First-principles data

famatinite (Cu3SbS4) | PBEsol | DOS within ~0.2 eV of E_F 0.244 states/eV per atom
monoclinic HfWO5 (space group #6) | PBEsol | lattice parameter along the a axis 3.879 Å | cell length b 3.792 Å | c 6.545 Å | crystal density 7.717 g/cm3 | mean nearest-neighbor separation 1.894 Å | interaxial angle β in the conventional cell 98.64 degrees
hexagonal SiAs2O7 (space group #176) | LDA | enthalpy of formation -1.69 eV per atom
monoclinic Hf2Si2SO7 (space group #8), applied [100]–[010] shear of +3.6% | r2SCAN | mean nearest-neighbor separation 1.741 Å | distance from silicon to the closest atom in its first coordination shell 1.615 Å | distance from silicon to the furthest atom in its first coordination sphere 1.672 Å
tetragonal SrMg2N2 (space group #99) | TPSS | CBM effective mass 0.24 m₀
trigonal Al4N3P (space group #156) | PBE (remark: doubtful: it includes the strain energy of another functional's geometry) | enthalpy of formation -0.92 eV per atom
tetragonal lead(II) titanate (space group #99), under biaxial strain of +3.6% in the (100) plane | PBE (remark: doubtful: it includes the strain energy of another functional's geometry) | energy difference ΔE with respect to the unstrained lattice -4.021 meV per atom
monoclinic VSn2NbSe8 (space group #10), lattice parameters set to VSn2NbS8 values | LDA | DOS within ~0.4 eV of E_F 0.411 states/eV per atom | spin polarization around the Fermi energy 17.64 % | maximum atom-resolved spin moment 0.993 Bohr magnetons